Simulation summary

Calculations on high-temperature La2WO6 (ε_biax = -2.25% in the (001) plane, all other strains zero) with rev-vdW-DF2 (remark: doubtful) yield a hole mass (harmonic mean over directions) of 2.378 m_e.
Calculations on WPbO4 in #198 (cell parameters taken from WSnO4) with PBEsol yield a hole mass (harmonic mean over directions) of 4.337 m_e.
With LDA, we obtain for lithium orthoantimonate in #139 a hole mass (harmonic mean over directions) of 1.193 m_e.
With rVV10, we obtain for COSe in #160 (biaxial ε∥ = +4.5%, (10-10) plane) (remark: doubtful) a hole mass (harmonic mean over directions) of 2.097 m_e.
With mBJ, we obtain for Mg3ZnSeS2Te in #5 a hole mass (harmonic mean over directions) of 0.735 m_e.
Calculations on Hf3WN6 in Cmc21 with PBEsol (remark: doubtful) yield a hole mass (harmonic mean over directions) of 1.442 m_e.
With r2SCAN, we obtain for SBN50 in #10 (biaxial ε∥ = +1.2%, (100) plane) (remark: doubtful) a hole mass (harmonic mean over directions) of 1.775 m_e.
With BEEF-vdW, we obtain for Mg3Cd2ZnSe6 in #115 a hole mass (harmonic mean over directions) of 0.383 m_e.
With rVV10, we obtain for NiPtO4 in P-3m1 (-1% uniaxial strain along [0001]) (remark: doubtful: the gap is so narrow that the bands may be inverted) a hole mass (harmonic mean over directions) of 2.269 m_e.
With GLLB-SC, we obtain for NaCdI3 in #148 (biaxial ε∥ = +1%, (0001) plane) (remark: doubtful) a hole mass (harmonic mean over directions) of 1.159 m_e.
Calculations on SnPt2Se6 in #12 (+1% strain along [010], no Poisson relaxation) with LDA (remark: doubtful: a control may not isolate what it is meant to, or may not be quite as described) yield a hole mass (harmonic mean over directions) of 0.411 m_e.
With LDA, we obtain for Tl2SeCl4Br2 in #139 (biaxial ε∥ = -3%, (001) plane) a hole mass (harmonic mean over directions) of 1.248 m_e.
With r2SCAN, we obtain for C7H4NiO2S7 in #15 (pressure: 1 GPa) (remark: doubtful) a hole mass (harmonic mean over directions) of 5.172 m_e.
Calculations on Sr2MoCdO6 in #225 with r2SCAN (remark: doubtful) yield a hole mass (harmonic mean over directions) of 0.629 m_e.
With PBEsol, we obtain for Pb5SSe2Te2 in #160 (remark: doubtful) a hole mass (harmonic mean over directions) of 0.112 m_e.
Calculations on Al4SiO8 in C2/m (-1.2% biaxial strain in the (001) plane) with PBEsol yield a hole mass (harmonic mean over directions) of 5.270 m_e, an energy relative to the unstrained cell of 3.551 meV/atom and a mean in-plane stress, positive in tension of -4.569 GPa.